Simulation summary

| Compound | Case | Method | Remark | Base-10 logarithm of the forward rate constant in s⁻¹ at 25 °C, with the adsorbed state as the initial state | Base-10 logarithm of the forward rate constant in s⁻¹ at 250 °C, with the adsorbed state as the initial state | Base-10 logarithm of the forward rate constant in s⁻¹ at 600 °C, with the adsorbed state as the initial state |
|---|---|---|---|---|---|---|
| a-SiO2 with 4.1 F/nm² | etch step (*O)2SiF2 + Cl(g) → (*O)SiClF2 + *O• (Cl• breaking the Si-O back bond, from the Si side; once the site has reacted with 1 HF), initial first coordination shell of one Si: F at 1.56, 1.57 Å and O at 1.60, 1.60 Å, in-plane cell area 1.45 nm² | transition-state theory on ωB97M-V//r²SCAN+rVV10 | r2SCAN+rVV10 missed its lab check on barriers; one patch of a glass that a learned potential made; one site of one small amorphous model; semilocal DFT tends to lower or remove radicals' barriers; the surface is metastable, as it has a lower form | -13.8 | -2.9 | 3.0 |